Simulation summary

1. Hf$_{6}$NiGe$_{2}$ (space group P$\bar{6}$2m, no. 189): DFT (r2SCAN) electron occupation of the 5d subshell per hafnium atom 3.1, occupied Hf 5d band center relative to the Fermi level -1.76 eV, electron occupation of the 3d subshell per nickel atom 8.7, occupied Ni 3d band center relative to the Fermi level -2.72 eV, electron occupation of the 4s subshell per germanium atom 1.3, occupied Ge 4s band center relative to the Fermi level -8.94 eV
2. Ag$_{4}$Au$_{3}$In (space group C2/m, no. 12): DFT (r2SCAN) electron occupation of the 5p subshell per indium atom 2.5, occupied In 5p band center relative to the Fermi level -3.94 eV
3. K$_{3}$Tl$_{2}$AcO$_{6}$ (space group C2/m, no. 12): DFT (r2SCAN) electron occupation of the 3p subshell per potassium atom 5.9, occupied K 3p band centre relative to the VBM -12.41 eV, electron occupation of the 6s subshell per thallium atom 0.9, occupied Tl 6s band centre relative to the VBM -4.89 eV, electron occupation of the 6p subshell per thallium atom 0.7, occupied Tl 6p band centre relative to the VBM -2.21 eV
4. NaMoO$_{3}$(IO$_{3}$) (space group P2$_{1}$, no. 4): DFT (r2SCAN) electron occupation of the 4d subshell per molybdenum atom 3.4, occupied Mo 4d band centre relative to the VBM -4.00 eV, electron occupation of the 5p subshell per iodine atom 2.3, occupied I 5p band centre relative to the VBM -4.84 eV, electron occupation of the 2p subshell per oxygen atom 4.8, occupied O 2p band centre relative to the VBM -2.21 eV
5. LaCu5In7 (space group Imm2): DFT (r2SCAN) electron occupation of the 5d subshell per lanthanum atom 2.6, occupied La 5d band center relative to the Fermi level -2.49 eV, electron occupation of the 4f subshell per lanthanum atom 0.2, occupied La 4f band center relative to the Fermi level -1.56 eV, electron occupation of the 3d subshell per copper atom 9.7, occupied Cu 3d band center relative to the Fermi level -3.32 eV
6. CuSnSeF (space group P4/nmm): DFT (r2SCAN) electron occupation of the 3d subshell per copper atom 9.8, occupied Cu 3d band centre relative to the VBM -2.29 eV, electron occupation of the 5s subshell per tin atom 1.9, occupied Sn 5s band centre relative to the VBM -6.03 eV, electron occupation of the 5p subshell per tin atom 1.0, occupied Sn 5p band centre relative to the VBM -5.05 eV
7. Pd$_{2}$AuSn$_{2}$ (space group P3m1, no. 156): DFT (r2SCAN) electron occupation of the 4d subshell per palladium atom 9.4, occupied Pd 4d band center relative to the Fermi level -3.43 eV, electron occupation of the 5d subshell per gold atom 9.7, occupied Au 5d band center relative to the Fermi level -4.54 eV, electron occupation of the 5s subshell per tin atom 1.5, occupied Sn 5s band center relative to the Fermi level -7.54 eV
8. LiTl2GeCl5 (space group Cmc21): r2SCAN+rVV10 electron occupation of the 6s subshell per thallium atom 1.9, occupied Tl 6s band centre relative to the VBM -3.22 eV, electron occupation of the 6p subshell per thallium atom 0.8, electron occupation of the 4s subshell per germanium atom 1.9, occupied Ge 4s band centre relative to the VBM -5.59 eV, electron occupation of the 4p subshell per germanium atom 1.5
9. ZrF (space group R$\bar{3}$m, no. 166): r2SCAN+rVV10 electron occupation of the 4d subshell per zirconium atom 2.7, occupied Zr 4d band center relative to the Fermi level -2.44 eV, electron occupation of the 2p subshell per fluorine atom 5.6, occupied F 2p band center relative to the Fermi level -8.43 eV
10. HfCrIr$_{2}$ (space group P4/mmm, no. 123): DFT (r2SCAN) electron occupation of the 5d subshell per hafnium atom 3.0, occupied Hf 5d band center relative to the Fermi level -3.37 eV, electron occupation of the 3d subshell per chromium atom 4.8, occupied Cr 3d band center relative to the Fermi level -2.15 eV, electron occupation of the 5d subshell per iridium atom 8.0, occupied Ir 5d band center relative to the Fermi level -3.06 eV
11. Sr$_{2}$IrPd$_{3}$Ge$_{4}$ (space group P$\bar{4}$m2, no. 115): DFT (r2SCAN) electron occupation of the 4p subshell per germanium atom 3.0, occupied Ge 4p band center relative to the Fermi level -3.32 eV
12. BaAg$_{2}$SiTe$_{2}$Se$_{2}$ (space group C2, no. 5): r2SCAN+rVV10 electron occupation of the 4d subshell per silver atom 9.9, occupied Ag 4d band centre relative to the VBM -4.67 eV, electron occupation of the 5p subshell per barium atom 6.0, occupied Ba 5p band centre relative to the VBM -14.21 eV, electron occupation of the 3p subshell per silicon atom 2.4, electron occupation of the 5s subshell per tellurium atom 1.8
13. Sc$_{5}$ZrRu$_{4}$ (space group P4/mmm, no. 123): DFT (r2SCAN) electron occupation of the 3d subshell per scandium atom 1.8, occupied Sc 3d band center relative to the Fermi level -1.76 eV, electron occupation of the 4d subshell per zirconium atom 3.1, occupied Zr 4d band center relative to the Fermi level -1.00 eV, electron occupation of the 4d subshell per ruthenium atom 7.6, occupied Ru 4d band center relative to the Fermi level -1.76 eV
14. AgCu$_{4}$(AsO$_{4}$)$_{3}$ (space group C2/c, no. 15): r2SCAN+U electron occupation of the 4d subshell per silver atom 9.9, occupied Ag 4d band centre relative to the VBM -1.01 eV, electron occupation of the 3d subshell per copper atom 9.2, occupied Cu 3d band centre relative to the VBM -3.80 eV, electron occupation of the 4s subshell per arsenic atom 0.5, occupied As 4s band centre relative to the VBM -9.60 eV
15. Y$_{3}$Pt$_{2}$CuIn$_{3}$ (space group P$\bar{6}$2m, no. 189): DFT (r2SCAN) electron occupation of the 5s subshell per indium atom 1.2, occupied In 5s band center relative to the Fermi level -5.88 eV, electron occupation of the 5p subshell per indium atom 2.4, occupied In 5p band center relative to the Fermi level -2.61 eV
16. VMnB$_{4}$ (space group P6/mmm, no. 191): DFT (r2SCAN) electron occupation of the 3d subshell per vanadium atom 3.9, occupied V 3d band center relative to the Fermi level -3.46 eV, electron occupation of the 3d subshell per manganese atom 5.7, occupied Mn 3d band center relative to the Fermi level -3.26 eV, electron occupation of the 2p subshell per boron atom 2.6, occupied B 2p band center relative to the Fermi level -6.32 eV
17. beta-Ca(BH$_{4}$)$_{2}$ (space group P4$_{2}$/m, no. 84): DFT (r2SCAN) electron occupation of the 2p subshell per boron atom 2.9, occupied B 2p band centre relative to the VBM -1.33 eV, electron occupation of the 1s subshell per hydrogen atom 1.0, occupied H 1s band centre relative to the VBM -2.53 eV
18. TaPd$_{2}$Pt (space group I4/mmm, no. 139): DFT (r2SCAN) electron occupation of the 5d subshell per tantalum atom 3.7, occupied Ta 5d band center relative to the Fermi level -3.48 eV, electron occupation of the 4d subshell per palladium atom 9.2, occupied Pd 4d band center relative to the Fermi level -3.57 eV, electron occupation of the 5d subshell per platinum atom 8.9, occupied Pt 5d band center relative to the Fermi level -3.86 eV
19. Ba$_{2}$Sr$_{8}$Ir (space group C2/m, no. 12): DFT (r2SCAN) electron occupation of the 5p subshell per barium atom 6.0, occupied Ba 5p band center relative to the Fermi level -14.30 eV, electron occupation of the 5d subshell per iridium atom 8.9, occupied Ir 5d band center relative to the Fermi level -2.04 eV
20. V$_{5}$Ga$_{5}$Al$_{2}$ (space group C2/m, no. 12): DFT (r2SCAN) electron occupation of the 3d subshell per vanadium atom 4.0, occupied V 3d band center relative to the Fermi level -1.72 eV, electron occupation of the 4s subshell per gallium atom 1.1, occupied Ga 4s band center relative to the Fermi level -7.04 eV, electron occupation of the 4p subshell per gallium atom 2.3, occupied Ga 4p band center relative to the Fermi level -4.03 eV
21. Sr$_{3}$InGa (space group C2/m, no. 12): DFT (r2SCAN) electron occupation of the 4p subshell per gallium atom 3.0, occupied Ga 4p band center relative to the Fermi level -1.31 eV
22. C12H9EuN2O8 (space group #9): r2SCAN+rVV10 electron occupation of the 2p subshell per nitrogen atom 3.5, occupied N 2p band centre relative to the VBM -4.37 eV, electron occupation of the 1s subshell per hydrogen atom 0.5, occupied H 1s band centre relative to the VBM -6.72 eV, electron occupation of the 5d subshell per europium atom 1.2, occupied Eu 5d band centre relative to the VBM -4.21 eV
23. La2TiPd3Ge4 (space group P-4m2): DFT (r2SCAN) electron occupation of the 4d subshell per palladium atom 9.2, occupied Pd 4d band center relative to the Fermi level -3.57 eV, electron occupation of the 4s subshell per germanium atom 1.4, occupied Ge 4s band center relative to the Fermi level -8.63 eV, electron occupation of the 4p subshell per germanium atom 2.9, occupied Ge 4p band center relative to the Fermi level -2.83 eV
24. Pd$_{8}$AuSn$_{6}$ (space group R$\bar{3}$, no. 148): DFT (r2SCAN) electron occupation of the 5p subshell per tin atom 2.5, occupied Sn 5p band center relative to the Fermi level -3.47 eV
25. Ca(BC$_{4}$N$_{4}$)$_{2}$·3H$_{2}$O (space group P$\bar{1}$, no. 2): r2SCAN+rVV10 electron occupation of the 2p subshell per boron atom 2.3, occupied B 2p band centre relative to the VBM -5.33 eV, electron occupation of the 2p subshell per carbon atom 2.5, occupied C 2p band centre relative to the VBM -2.62 eV, electron occupation of the 2p subshell per oxygen atom 5.1, occupied O 2p band centre relative to the VBM -2.63 eV
26. Co$_{22}$B$_{6}$Sb (space group Fm$\bar{3}$m, no. 225): DFT (r2SCAN) electron occupation of the 3d subshell per cobalt atom 7.8, occupied Co 3d band center relative to the Fermi level -2.68 eV, electron occupation of the 2p subshell per boron atom 2.8, occupied B 2p band center relative to the Fermi level -4.68 eV, electron occupation of the 5s subshell per antimony atom 1.5, occupied Sb 5s band center relative to the Fermi level -11.36 eV
27. LaYRhZn (space group F-43m): DFT (r2SCAN) electron occupation of the 5d subshell per lanthanum atom 2.6, occupied La 5d band center relative to the Fermi level -2.09 eV, electron occupation of the 4f subshell per lanthanum atom 0.2, occupied La 4f band center relative to the Fermi level -1.64 eV, electron occupation of the 4d subshell per yttrium atom 2.1, occupied Y 4d band center relative to the Fermi level -2.09 eV
28. LaHfIn6 (space group P4/mmm): DFT (r2SCAN) electron occupation of the 5d subshell per lanthanum atom 2.5, occupied La 5d band center relative to the Fermi level -2.35 eV, electron occupation of the 4f subshell per lanthanum atom 0.2, occupied La 4f band center relative to the Fermi level -1.14 eV, electron occupation of the 5d subshell per hafnium atom 3.2, occupied Hf 5d band center relative to the Fermi level -2.19 eV
29. Cs2TlAlAs2 (space group Ibam): r2SCAN+rVV10 electron occupation of the 4s subshell per arsenic atom 1.6, occupied As 4s band centre relative to the VBM -10.15 eV, electron occupation of the 4p subshell per arsenic atom 4.1, occupied As 4p band centre relative to the VBM -2.09 eV
30. Tl$_{3}$RhO$_{6}$ (space group R$\bar{3}$, no. 148): DFT (r2SCAN) electron occupation of the 2p subshell per oxygen atom 4.9, occupied O 2p band center relative to the Fermi level -3.48 eV
31. In$_{2}$HfTeO$_{8}$ (space group Cmmm, no. 65): DFT (r2SCAN) electron occupation of the 5s subshell per tellurium atom 0.7, occupied Te 5s band centre relative to the VBM -9.58 eV, electron occupation of the 5p subshell per tellurium atom 1.2, occupied Te 5p band centre relative to the VBM -5.60 eV, electron occupation of the 2p subshell per oxygen atom 5.0, occupied O 2p band centre relative to the VBM -2.33 eV
32. C$_{12}$H$_{9}$Br$_{2}$IN$_{2}$Zn (space group P$\bar{1}$, no. 2): r2SCAN+rVV10 electron occupation of the 2p subshell per nitrogen atom 3.6, occupied N 2p band centre relative to the VBM -5.03 eV, electron occupation of the 1s subshell per hydrogen atom 0.7, occupied H 1s band centre relative to the VBM -6.11 eV, electron occupation of the 3d subshell per zinc atom 10, occupied Zn 3d band centre relative to the VBM -5.47 eV